compound & symmetry & case & method & remark & result \\
\hline
the reaction CH3OH* + O* → CH3O* + OH* on Ru(10-15) precovered with 8.9 O per nm² & - & 1.35 nm² cell & RPBE//rev-vdW-DF2 & the layer rearranges into a higher form than its reference, and a lower one may exist; the search may have missed a lower arrangement of the layer; a lower minimum lies just before the saddle; the top lies below the separated reactants or products & activation barrier from the separately adsorbed reactants -0.12 eV \\
gas-phase dissociation IrCp(NCMe)⁺ (rearranged) → Ir(NCMe) + Cp⁺ & - & NCMe: acetonitrile & ωB97M-V//ωB97X-D3(BJ) & not checked against measurements & dissociation energy at 0 K 6.21 eV \\
reaction 2 Ni(dmap)2(g) + 9/2 [AlH(CH3)2]2(g) → Ni2Al3(s) + 6 Al(CH3)3(g) + 4 CH3N(CH3)CH2C(CH3)O(g) + 13/2 H2(g) & - & dmap: 1-dimethylamino-2-propoxide & rev-vdW-DF2 & this method missed its lab check, putting depositions too far uphill & electronic reaction energy 1.83 eV; reaction free energy with each gas at 1 bar (200 °C) -6.92 eV; reaction free energy with each gas at 1 bar (300 °C) -8.53 eV; reaction free energy with each gas at 1 bar (400 °C) -10.14 eV \\
Al & Fm$\bar{3}$m & A-step kink (close-packed edge, square microfacet) on (111) terraces, calculated on vicinal (15 13 23) with 9.3 Å wide terraces and a kink–kink distance of 12.8 Å, no reconstruction & RPBE on rescaled PBEsol geometries & the same calculation in r2SCAN+rVV10 missed its lab check; not converged with the slab's thickness or the k-mesh & kink formation energy 56 meV; mean distance between thermal kinks (estimated at 25 °C for independent kinks) 1.5 nm; mean distance between thermal kinks (estimated at 200 °C for independent kinks) 0.84 nm; mean distance between thermal kinks (estimated at 400 °C for independent kinks) 0.65 nm \\
amorphous Ga2O3 & - & Ga atom (bonded to 5 O; 3.69 Å from the defect) at an O vacancy holding one H (charge -1; as H on metal; the missing O was bonded to 3 Ga; nearest metals Ga at 1.4 Å, Ga at 1.7 Å, Ga at 2.1 Å, Ga at 3.1 Å and Ga at 3.5 Å) & HSE06 on r2SCAN geometries & such values missed their lab check; a learned potential made the glass; metals trap two of the electrons; the sign means little, as η is near 1 & quadrupole coupling C_Q of ⁷¹Ga -19.4 MHz \\
AlCl3* on I-precovered Al-terminated γ-TiAl(110) (6.6 I per nm²) & - & lateral cell area: 1.37 nm² & rev-vdW-DF2 & the surface itself rearranges; may include a further rebuilding of the surface & net Bader charge on the adsorbate -0.08 e; work function change on adsorption 0.78 eV; highest harmonic wavenumber of the adsorbate 554 cm-1 \\
amorphous In-Ga-Zn oxide (In:Ga:Zn = 3:2:1) & - & In atom (bonded to 6 O; 3.80 Å from the defect) at interstitial H (charge +1; as a hydroxyl; nearest metals Zn at 2.3 Å, Ga at 2.4 Å, In at 2.6 Å, Ga at 3.0 Å and In at 3.0 Å) & r²SCAN & such values missed their lab check, which had only other elements; a learned potential made the glass & quadrupole coupling C_Q of ¹¹⁵In 358 MHz; field-gradient asymmetry η 0.73 \\
TaN & P$\bar{6}$m2 & free-standing (0001) nanofilm (thickness 0.72 nm), 5 atomic layers thick, Ta-terminated top and bottom, top side covered with 6.7 ordered F adatoms per nm², current in the [11$\bar{2}$0] direction at 300 K, site-projected within atomic spheres & r²SCAN & magnetic here, unlike the bulk, perhaps spuriously; functionals differ widely on its moments; not relaxed again in its lowest spin state; another spin state competes & share of the ballistic conductance (on the adsorbed F) 0.8 %; share of the ballistic conductance (layer 1 from the top, Ta) 19.0 %; share of the ballistic conductance (layer 2 from the top, N) 1.1 %; share of the ballistic conductance (layer 3 from the top, Ta) 6.9 %; share of the ballistic conductance (layer 4 from the top, N) 2.6 %; share of the ballistic conductance (layer 5 from the top, Ta) 69.6 % \\
MoS$_{2}$ & P6$_{3}$/mmc & polytype 2H, shear plane (10$\bar{1}$0), shear direction [$\bar{1}$2$\bar{1}$0], other σ$_{ij}$ = 0 & r2SCAN+rVV10 & not checked against measurements; approximate; only a few wavevectors were tested & true stress at the first instability (an elastic one) 9.98 GPa; engineering shear strain at the first instability 14.5 % \\
surface reaction MoCl$_{5}$_ads → MoCl$_{4}$_ads + Cl_ads on Mo(321) with 5.4 × 10¹⁴ cm⁻² of preadsorbed Si & - & slab area 1.11 × 10⁻¹⁴ cm² per cell & rev-vdW-DF2 & this method missed its lab check on clean surfaces' barriers; the clean surface was searched harder than the layer; the clean surface's value is doubtful & energy of the transition state less that on the clean surface, both relative to the gas 2.84 eV \\
near-interface Si dangling-bond defect in Si$_{2}$N$_{2}$O/Si(001) (three Si neighbors) after substitution of N for the undercoordinated atom & - & z = 1.0 Å into Si, with z = 0 at interface 2 & HISS & one site in one model; the same calculation in HSE06 missed its lab check & transition level above valence band of Si (0/-1) 1.28 eV \\
amorphous phase of In-Ga-Zn-O with 1:2:1 cation stoichiometry & - & O atom (bonded to 1 In, 2 Ga and 1 Zn; 3.65 Å from the defect) at an O vacancy (charge +2; the missing O was bonded to 1 In and 2 Zn; nearest metals Zn at 2.0 Å, In at 2.0 Å, Zn at 2.1 Å, Ga at 3.5 Å and In at 3.7 Å) & r²SCAN & such values missed their lab check; a learned potential made the glass; includes a lasting rearrangement of the glass & quadrupole coupling C_Q of ¹⁷O -2.53 MHz; field-gradient asymmetry η 0.85 \\
4H-SiC & - & Mo$_\text{i}$, 4H polytype, charge +2, spin 1, about Cs symmetry, nucleus: Si with 4 C at 1.88 to 1.89 Å, 3.66 Å from the atom with the most spin, mean of 2 alike & r2SCAN on HSE06 geometries & the ground state is unsure; the isotropic part lacks core polarization & isotropic ²⁹Si hyperfine coupling a -5.42 MHz; axial ²⁹Si hyperfine coupling b (A∥ = a + 2b) -0.78 MHz \\
gaseous Cr(CO)4(SMe2)⁻ & - & doublet, anion of: tetracarbonyl(dimethyl sulfide)chromium & ωB97X-D3(BJ) & - & shortest Cr-C distance (center to ligand) 1.803 Å; longest Cr-C distance (center to ligand) 1.868 Å; Cr-S distance 2.345 Å; smallest C-Cr-C angle 88 degrees; largest C-Cr-C angle 160 degrees; smallest C-Cr-S angle 91 degrees \\
I-substituted ZnTe (F-43m, 1.56% I occupancy on the Te site, 2.8×10²⁰ cm⁻³) & - & periodically arranged neutral impurities, cell dimensions from r2SCAN+rVV10 for the undoped crystal, no spin-orbit interaction & r²SCAN & not checked against measurements & energy of the conduction valley at L relative to the band edge (undoped host) 0.355 eV; change on doping in the energy of the conduction valley at L relative to the band edge 0.005 eV \\
homogeneous gas-phase protolytic reaction between SiCl$_{3}$CH$_{3}$ and HCl producing SiCl$_{4}$ and CH$_{4}$ & - & - & ωB97X-D3(BJ) & - & Si-Cl distance (new bond in the first product) 2.02 Å; Si-Cl Mayer bond order (new bond in the first product) 1.25; Hirshfeld charge on the Si in the first product 0.34 e; H-C distance (new bond in the second product) 1.10 Å; H-C Mayer bond order (new bond in the second product) 1.00 \\
S substituting for O near the interface of amorphous HfO$_{2}$ on single-layer MoS$_{2}$ & - & 3-coordinated site (all Hf) in amorphous HfO$_{2}$, 0.9 Å away from interface 2 & HISS & one site in one model; a nearby site is lower; a lower state of another sort isn't counted; includes a wider rearrangement of the stack; the same calculation in HSE06 missed its lab check & effective correlation energy U (charge +1) -1.29 eV \\
amorphous phase of In-Ga-Zn-O with 4:1:1 cation stoichiometry & - & In atom (bonded to 6 O; 2.99 Å from the defect) at interstitial H (charge -1; as H on metal; nearest metals Zn at 1.6 Å, In at 2.4 Å, Ga at 2.9 Å, In at 3.0 Å and In at 3.0 Å) & r²SCAN & not checked against measurements; a learned potential made the glass; usually not the lowest form at this charge; without the cell's charged background, about 0.2 eV higher per unit of positive charge; with the core hole its sign may differ & initial-state In 1s binding-energy shift (relative to its element's mean in the defect-free film) -0.13 eV; initial-state In 1s binding-energy shift (relative to the same atom without the defect) 0.02 eV \\
fluorinated rutile GeO2(110), with 5.6 terminal F and 5.6 bridging F per nm² & - & etch step *GeF2 + *O + HF(g) + HF(g) → *GeF2-F + *O-H + HF(g) (HF splitting its H-F bond over GeF2 and O, with a second HF as the proton's relay), at a site with one Ge that starts bonded to O at 1.84, O at 1.84, O at 1.86, O at 1.86, F at 1.92 and F at 1.92 Å, 1.07 nm² cell & r2SCAN+rVV10 & not checked against measurements; other bonds change too; sensitive to the slab's thickness & overall barrier (largest rise from any state to a later one, desorption included) 2.04 eV \\
orthorhombic Hf$_{0.5}$Zr$_{0.5}$O$_{2}$ thin film between (111)-oriented TiN electrodes, with 5.6 additional oxygen atoms per square nanometer & - & Hf atom (bonded to 1 H at 1.99 Å and 6 O at 2.04 to 2.39 Å; bonded to the added H; 2.7 Å into the orthorhombic Hf0.5Zr0.5O2 from the electrode's outer plane that the polarization points towards) at H on O's site (1.9 Å into the orthorhombic Hf0.5Zr0.5O2 from the electrode's outer plane that the polarization points towards) in a stack & LAK ΔSCF on r2SCAN geometries & atoms' shifts narrowly missed their lab check; one small model of the interface; the oxide has a head-to-head domain wall; without the defect, a final state screened by an electron from the metal, up to 1 eV under the poorly screened one; a final state screened by an electron from the metal, up to 1 eV under the poorly screened one; the frozen core made Hf's shifts 21% too large in test molecules & core-level Hf 4f binding-energy shift (relative to the same atom without the defect) -1.17 eV \\
bare Si(100), with buckled dimers (p(2×2)) & - & O atom (bonded to Mo, and to Si of the surface; O-Mo 1.89 Å, O-surface Si 1.68 Å) of intact adsorbed MoO2Cl2, coverage 0.85 per nm² & r2SCAN on r2SCAN+rVV10 geometries & at best metastable, as a reacted form is lower; less sure, as electrons probably drifted into a level that the hole pulls down & Bader charge of O (with the core hole, counting its charge) -0.84 e; adsorbate's gain of Bader electrons with the core hole (which overstates the charge transfer) 0.40 \\
amorphous phase of In-Ga-Zn-O with 1:4:1 cation stoichiometry & - & O atom (bonded to 2 In, 1 Ga and 1 Zn at 1.92 to 2.27 Å), pristine, quenched model 7 & LAK on r2SCAN geometries & such values missed their lab check; a learned potential made the glass & quadrupole coupling C_Q of ¹⁷O -3.42 MHz \\
CoCl2(10-14) with one added CoCl2 unit & - & reaction CoBr2* → CoBr2(g) at the added Co atom (originally bonded to 4 Cl), 1.49 nm² cell & r2SCAN+rVV10 & not checked against measurements & desorption energy of the etch product 1.52 eV \\
amorphous phase of In-Ga-Zn-O with 2:3:1 cation stoichiometry & - & Ga atom (bonded to 5 O; 3.77 Å from the defect) at interstitial H (charge -1; as H on metal; nearest metals Zn at 1.7 Å, Zn at 2.0 Å, In at 2.4 Å, In at 2.8 Å and Ga at 3.6 Å) & HSE06 on r2SCAN geometries & such values missed their lab check; a learned potential made the glass; usually not the lowest form at this charge; includes a lasting rearrangement of the glass & quadrupole coupling C_Q of ⁷¹Ga -13.4 MHz \\
MgO & Fm$\bar{3}$m & (Al$_\text{Mg}$–B$_\text{Mg}$) defect complex, charge +1, Cs symmetry, local vibrational mode: the highest of 3 & r²SCAN & - & share of the mode's kinetic energy (on the defect's B) 0.67; share of the mode's kinetic energy (on an O 1.54 Å from the defect's B) 0.11; share of the mode's kinetic energy (on an O 1.55 Å from the defect's B, the higher in share of 2 such) 0.07; share of the mode's kinetic energy (on an O 1.55 Å from the defect's B, the lower in share of 2 such) 0.04; angle of the motion from a ⟨110⟩ direction (for the defect's B) 17 degrees \\
Sb-substituted Si$_{3}$Ge (P-4m2, 1.56% of Ge atoms replaced, dopant density 1.9×10²⁰ cm⁻³) & - & ordered alloy, periodic dopants in charge state q = 0, undoped lattice parameters from r2SCAN, w/o SOC & r²SCAN & not checked against measurements; the sampled k-points may miss some valleys & Fermi level above the conduction band edge 0.233 eV \\
alpha-cristobalite SiO$_{2}$ (101) surface carrying 4.9 × 10¹⁴ single silanols/cm² & - & band of the bend of OH bonded to Si (the higher in wavenumber of 2 such; one mode per cell) at the reacting site after the step O-H* + Hf(OMe)4 → O-Hf(OMe)3* + MeOH, computational cell 1.6 nm² in area & r2SCAN+rVV10 & such values missed their lab check in r2SCAN+rVV10; the product may have lower forms & harmonic wavenumber 1077 cm-1; harmonic wavenumber with D in place of H 801 cm-1 \\
diamond-cubic Ge & - & O$_\text{Ge}$, charge q = 0, with off-site relaxation of O & r2SCAN + T-matrix & not checked against measurements; rough, as an atom is too loosely held to be harmonic; sensitive to a small gap between the defect's levels & lowest resonant phonon-scattering frequency (sharp or broad, from the scattering phase shifts) 1.5 THz \\
the reaction SiH3Cl* → SiH2Cl* + H* on Si-terminated NbSi2(10-12) precovered with 7.8 CH3O per nm² & - & 1.53 nm² cell & optB88-vdW//rev-vdW-DF2 & not checked against measurements; the surface itself rearranges; an adsorbed state may be short-lived; it may split as it lands & reaction energy (each species adsorbed separately) 0.25 eV \\
adsorbate-free Au(111) surface & - & ordered monolayer of the phosphonic acid C18H39O3P (R-PO(OH)2 → RPO3* + H2, R = octadecyl), Γ = 4.58 molecules nm⁻², 1/cell & BEEF-vdW on rev-vdW-DF2 geometries & not checked against measurements; without the herringbone reconstruction & reaction energy per molecule (from the uncoated surface and the gas, negative if favourable) 0.68 eV; work function of the uncoated surface 5.33 eV \\
β-Si$_{3}$N$_{4}$ & - & (Ge$_\text{Si}$–H$_\text{i}$) defect complex, net magnetization 1 μB (q = 0), 0 μB (q = -1) & HSE06 & it has rearranged away from the named sites; one charge is never the lowest (negative U); such values missed their lab check & emission width at 0 K (electron capture at charge 0) 0.59 eV; emission width at 0 K (hole capture at charge -1) 0.52 eV \\
gaseous RuO2H & - & name: hydridodioxoruthenium & G0W0@ωB97X-D3(BJ)//ωB97X-D3(BJ) & not checked against measurements & binding energy of occupied level 7 (counted from the highest, with levels of like energy grouped) 13.6 eV; binding energy of occupied level 8 (counted from the highest, with levels of like energy grouped) 14.4 eV; binding energy of occupied level 9 (counted from the highest, with levels of like energy grouped) 15.4 eV; binding energy of occupied level 10 (counted from the highest, with levels of like energy grouped) 15.7 eV; binding energy of occupied level 11 (counted from the highest, with levels of like energy grouped) 16.2 eV; binding energy of occupied level 12 (counted from the highest, with levels of like energy grouped) 28.7 eV \\